DFT results

DFT-PBEsol gives ZrPS (C2/m) a near-Fermi-level density of states (DOS, window half-width ≈ 0.4 eV) of 0.182 states/eV per atom.
DFT-PBEsol gives a neutral Al-on-Ta antisite in Ta2CoAl3 (R-3m) (24-atom cell) a near-Fermi-level density of states (DOS, window half-width ≈ 0.4 eV) of 0.663 states/eV per atom.
DFT-PBEsol predicts that Ti substituting for Zr (site 3 of 4) in HfZr4CN4 (I4mm) (1 in 20) has a near-Fermi-level density of states (DOS, window half-width ≈ 0.4 eV) of 0.286 states/eV per atom.
DFT-r2SCAN gives a tungsten substitutional on scandium in Sc6Si2C (Fm-3m) (1 in every 24 substituted) a near-Fermi-level density of states (DOS, window half-width ≈ 0.4 eV) of 0.831 states/eV per atom.
DFT-PBEsol gives Ni5V4 (I4/mmm) a near-Fermi-level density of states (DOS, window half-width ≈ 0.4 eV) of 1.179 states/eV per atom.
DFT-HSE06 gives a tantalum substitutional on yttrium in ScY3Ca4Te8 (R-3m) (1 in every 6 substituted) a near-Fermi-level density of states (DOS, window half-width ≈ 0.4 eV) of 0.266 states/eV per atom.
DFT-HSE06 predicts that ordered Sc1.5Al0.5N (P63/mmc) has a near-Fermi-level density of states (DOS, window half-width ≈ 0.4 eV) of 0.263 states/eV per atom.
SOGGA11 predicts that Pb3Zr5Te (P63/mcm) has a near-Fermi-level density of states (DOS, window half-width ≈ 0.4 eV) of 0.548 states/eV per atom.
DFT-r2SCAN predicts that CoIrSc2 (P4/mmm) has a near-Fermi-level density of states (DOS, window half-width ≈ 0.4 eV) of 0.385 states/eV per atom, a spin polarisation of the electronic states near the Fermi level of 2.66 % and a maximum site-projected spin moment of 1.229 Bohr magnetons.
HSE12 predicts that Zn3GeSb4 (I-42m) has a near-Fermi-level density of states (DOS, window half-width ≈ 0.4 eV) of 0.396 states/eV per atom.
TM predicts that Heusler GaCo2Fe has a near-Fermi-level density of states (DOS, window half-width ≈ 0.4 eV) of 0.343 states/eV per atom, a spin polarisation of the electronic states near the Fermi level of 26.11 % and a maximum site-projected spin moment of 2.746 Bohr magnetons.
DFT-PBEsol predicts that a neutral silicon vacancy defect (site 1 of 2) in Sn3Ge3Si (P1) (supercell size: 42 atoms) has a near-Fermi-level density of states (DOS, window half-width ≈ 0.4 eV) of 0.184 states/eV per atom.
vdW-DF2 gives MoW5Ta (Fmm2) a near-Fermi-level density of states (DOS, window half-width ≈ 0.4 eV) of 0.472 states/eV per atom.
DFT-HSE06 predicts that a silicon substitutional on carbon in a sheet of Nb2CSe2 (1 in every 9 substituted) (remark: doubtful: the cells may differ in a second way, such as a distortion that only some of them made, so their differences needn't come from the stated change) has a near-Fermi-level density of states (DOS, window half-width ≈ 0.4 eV) of 0.122 states/eV per atom.
SCAN+rVV10 gives an indium substitutional on gallium in GaRh2LaGe (I4mm) (1 in every 5 substituted) a near-Fermi-level density of states (DOS, window half-width ≈ 0.4 eV) of 0.458 states/eV per atom.
DFT-HSE06 predicts that Ba2SrZn2Ga2 (R-3m) has a near-Fermi-level density of states (DOS, window half-width ≈ 0.4 eV) of 0.662 states/eV per atom.
BEEF-vdW gives a neutral O interstitial in V4PdS8 (I-4m2) (26-atom cell) a near-Fermi-level density of states (DOS, window half-width ≈ 0.4 eV) of 0.579 states/eV per atom, a spin polarisation of the electronic states near the Fermi level of 18.34 %, a total spin magnetic moment of the cell of 8.367 Bohr magnetons and a maximum site-projected spin moment of 1.298 Bohr magnetons.
DFT-r2SCAN predicts that IrMo3Nb4 (Pmmm) has a near-Fermi-level density of states (DOS, window half-width ≈ 0.4 eV) of 0.572 states/eV per atom.
DFT-HSE06 predicts that an yttrium substitutional on lanthanum (14-fold site) in Ir2La3 (R-3) (1 in every 18 substituted) has a near-Fermi-level density of states (DOS, window half-width ≈ 0.4 eV) of 0.639 states/eV per atom.
DFT-HSE06 predicts that Al2Co4NbTi (P-4m2) has a near-Fermi-level density of states (DOS, window half-width ≈ 0.4 eV) of 0.580 states/eV per atom.
DFT-r2SCAN gives Ga9TiSc2 (P4/mmm) a near-Fermi-level density of states (DOS, window half-width ≈ 0.4 eV) of 0.377 states/eV per atom.
optB88-vdW predicts that delta-Al3Ni2 has a near-Fermi-level density of states (DOS, window half-width ≈ 0.4 eV) of 0.276 states/eV per atom.
vdW-DF2 gives a neutral Ir-on-Mg antisite in Mg2IrCu3 (R-3m) (24-atom cell) a near-Fermi-level density of states (DOS, window half-width ≈ 0.4 eV) of 0.473 states/eV per atom.
DFT-HSE06 gives ZnTi2Sb3 (P-4m2) a near-Fermi-level density of states (DOS, window half-width ≈ 0.4 eV) of 0.484 states/eV per atom.